At the WC level, MoNi2Al [Fm-3m] shows a mean density of states in a window of roughly ±0.2 eV centred on E$_F$ of 0.835 states/eV per atom and a mean magnitude of the group velocity on the Fermi surface of 3.226 10⁵ m/s. According to DFT-r2SCAN, MoN [P63/mmc] has a mean density of states in a window of roughly ±0.2 eV centred on E$_F$ of 0.365 states/eV per atom. At the vdW-DF-C09 level, Mn$_3$Co [P4/mmm] (remark: doubtful) shows a magnetic moment of 1.40 μB/atom. At the DFT-r2SCAN level, La2RuAlO6 [C2/m] shows a mean density of states in a window of roughly ±0.2 eV centred on E$_F$ of 0.181 states/eV per atom, an electron spin polarization in an energy window around E$_F$ of -99.41 % and a largest single-site spin moment (m$_{max}$) of 0.803 μB. At the DFT-PBEsol level, rock-salt CaTe [Fm-3m] (-2% uniaxial strain along [001]) shows a strain energy of 3.928 meV/atom and a tension-positive uniaxial stress of -2.046 GPa. At the DFT-PBEsol level, ZrMoN$_2$ [P-6m2] shows a mean density of states in a window of roughly ±0.2 eV centred on E$_F$ of 0.532 states/eV per atom and a mean magnitude of the group velocity on the Fermi surface of 2.584 10⁵ m/s. At the SevenNet-0 (machine-learned potential) level, Ge2InSbTe5 [Cm] shows a mean atomic volume of 32.2 A^3/atom. At the PBE0@PBE level, GaAl$_4$P$_3$As$_2$ [Imm2] (+1% (001) biaxial strain) shows a calculated minimum direct band gap of 2.783 eV. At the BLYP level, 9R Li [R-3m] (+2% uniaxial strain along [0001]) (remark: without LO-TO splitting) shows a maximum zone-center phonon frequency (no LO-TO splitting) of 264 cm⁻¹. At the DFT (LDA) level, Sc$_3$GaO$_6$ [R3] (under an applied pressure of 8 GPa) shows an a-axis lattice constant of 5.144 Å, a cell parameter along the c axis of 13.57 Å, a theoretical density of 4.816 g/cm^3, an avg. NN distance r$_{NN}$ of 1.966 Å, a minimum distance from O to its nearest neighbors of 1.918 Å and a first-shell O bond distance (max.) of 2.149 Å. According to MACE-MPA-0 (machine-learned potential), NbAl5 [R-3c] has a c$_{44}$ of 84.30 GPa. According to PBE0@PBE, Ba$_4$HfO$_6$ [R-3c] (with the lattice vectors of Sr$_4$HfO$_6$) has a calculated bandgap energy of 5.41 eV. According to PBE+SOC, Pt$_3$Ag [Cmmm] (-1.5% uniaxial deformation along [001]) has a mean density of states in a window of roughly ±0.2 eV centred on E$_F$ of 0.869 states/eV per atom. At the revPBE level, Cu3Au-type InPt$_3$ shows a c$_{44}$ of 82.70 GPa, a Poisson's ratio (Voigt–Reuss–Hill average) of 0.349, a polycrystalline longitudinal elastic wave velocity v$_l$ of 3.960 km/s, a v$_t$ (polycrystal) of 1.906 km/s and a Debye temperature from elastic wave velocities of 248.3 K. Measurements on it find a Debye temperature of 272 K (Cu3Au type, calorimetric, extrapolated to 0 K). At the DFT-r2SCAN level, a sheet of ZrSSe (with the lattice vectors of SnSSe) (remark: doubtful) shows an electron affinity (EA) of 5.07 eV. According to DFT-PBEsol, Ta$_3$CB$_2$ [Amm2] has a mean atomic volume of 11.8 A^3/atom. At the DFT-PBE level, Pt$_3$Pb$_2$TeS [R3m] (-1.5% uniaxial deformation along [0001]) shows a strain energy of 0.729 meV/atom and a tension-positive uniaxial stress of -0.786 GPa. According to DFT-PBEsol, Ni$_4$GeSi$_3$ [P2$_1$] (-1.5% (001) biaxial strain) has a mean density of states in a window of roughly ±0.4 eV centred on E$_F$ of 0.276 states/eV per atom, a strain energy of 3.078 meV/atom and an average in-plane stress (σ$_{xx}$ + σ$_{yy}$)/2 (tensile > 0) of -2.230 GPa. According to DFT-PBE, a sheet of Sb$_3$InSe$_2$Te$_4$ (uniaxial strain ε$_{yy}$ = -0.75%, y in-plane and ⊥ shortest lattice vector) has an a-axis lattice constant of 4.226 Å, a b of 7.294 Å, an avg. NN distance r$_{NN}$ of 2.918 Å, a height difference Δz between the highest and lowest atoms of 7.044 Å, a minimum distance from Sb to its nearest neighbors of 2.890 Å and a first-shell Sb bond distance (max.) of 3.182 Å. According to EAM (force field), NiAu$_7$ [Fm-3m] has a bulk modulus B of 169 GPa. According to SCAN, Mn$_3$GaN [Pm-3m] has a mean density of states in a window of roughly ±0.2 eV centred on E$_F$ of 0.572 states/eV per atom, an electron spin polarization in an energy window around E$_F$ of -54.46 % and a largest single-site spin moment (m$_{max}$) of 3.164 μB. When it is measured, the ordered moment is 2.34 μB (cubic, for Mn, 4.2 K). At the DFT (LDA) level, Cu$_{15}$Al$_4$ [P4/mmm] (+1.5% (001) biaxial strain) shows a mean density of states in a window of roughly ±0.4 eV centred on E$_F$ of 0.301 states/eV per atom, a strain energy of 2.528 meV/atom and an average in-plane stress (σ$_{xx}$ + σ$_{yy}$)/2 (tensile > 0) of 2.146 GPa. According to DFT-PBE, Ba3BPO7 [P63mc] has a hole effective mass (harmonic mean over directions) of 1.861 m_0. At the DFT-PBE level, Sn$_7$Si$_5$ [P3m1] (-3% (0001) biaxial strain) (remark: doubtful) shows a strain energy of 16.75 meV/atom.